Simulation summary

CH$_{3}$ adsorbed on the Ru(0001) surface with 1.3 preadsorbed EtCp ligands per nm², supercell area of 1.59 nm²
functional: optB88-vdW//rev-vdW-DF2
remark: the same calculation in rev-vdW-DF2 missed its lab check on clean surfaces
ΔE$_{ads}$ (negative for stable adsorption): -2.20 eV

HBr adsorbed on α-cristobalite SiO$_{2}$(101) with 4.9 F per nm², adsorbed as the whole molecule, 0.61 per square nanometre
functional: r²SCAN+rVV10
remark: not checked against measurements
binding energy to the surface (negative if bound): -0.24 eV

Hf(NEtMe)4 adsorbed on fluorinated monoclinic HfO2(-111), with 18.3 F per nm², coverage 0.76 per nm², intact
functional: rev-vdW-DF2//r²SCAN+rVV10
remark: not checked against measurements; the surface is metastable, as it has a lower form; a bond of the surface opens
binding energy to the surface (negative if bound): -1.66 eV

SiMe3(NMe2) adsorbed on Si(100)-(2×1), with one NH2 and one H on each dimer, and every NH2 on the same side of the row, adsorbed as the whole molecule, 0.85 per square nanometre
functional: RPBE-D3//r²SCAN+rVV10
remark: not checked against measurements
binding energy to the surface (negative if bound): -0.52 eV

AlMe2(OiPr) adsorbed on hydroxylated monoclinic ZrO2(-111), with 4.5 bridging OH per nm², adsorbed as the whole molecule, 0.75 per square nanometre
functional: rev-vdW-DF2//r²SCAN+rVV10
remark: not checked against measurements; counts from the monomer, though the vapour can be largely dimers; a bond of the surface opens
binding energy to the surface (negative if bound): -2.71 eV

EtOH adsorbed on bare rutile TiO2(110), adsorbed as the whole molecule, 0.87 per square nanometre
functional: HSE06-D3//r²SCAN+rVV10
remark: depends on the slab's thickness
binding energy to the surface (negative if bound): -1.46 eV

HI adsorbed on Ni/Si-terminated NiSi(010) (axes b < a < c)
functional: optB88-vdW//rev-vdW-DF2
remark: the same calculation in rev-vdW-DF2 missed its lab check
ΔE$_{ads}$ (negative for stable adsorption): -0.44 eV

BuOH adsorbed on bare W(110), adsorbed as the whole molecule, 0.88 per square nanometre
functional: r²SCAN+rVV10
remark: this method missed its lab check
binding energy to the surface (negative if bound): -1.37 eV

HCl on a Ge(100)-(2×1) slab whose dimer atoms each carry one H, adsorbed as the whole molecule, 0.78 per square nanometre
functional: RPBE-D3//r²SCAN+rVV10
remark: not checked against measurements
binding energy to the surface (negative if bound): -0.19 eV

clean AlN(10$\bar{1}$0) with adsorbed ZrCl$_{4}$, adsorbed as the whole molecule, 1.08 per square nanometre
functional: RPBE-D3//r²SCAN+rVV10
remark: not checked against measurements
binding energy to the surface (negative if bound): -4.86 eV

adsorbed SiBr$_{3}$N(CH$_{3}$)$_{2}$ on the Si termination of C49-TiSi$_{2}$(021) (indexed with a < c < b)
functional: r²SCAN+rVV10//rev-vdW-DF2
remark: the same calculation in rev-vdW-DF2 missed its lab check
ΔE$_{ads}$ (negative for stable adsorption): -0.76 eV
E$_{f}$ vs. CH$_{4}$(g), NH$_{3}$(g), SiH$_{4}$(g), HBr(g) and H$_{2}$(g): -1.62 eV

H$_{2}$O on the TiN(111) surface with a full monolayer of F substituting for the next N layer, adsorbed as the whole molecule, 1.08 per square nanometre
functional: rev-vdW-DF2
remark: not checked against measurements; an idealized termination
binding energy to the surface (negative if bound): -0.11 eV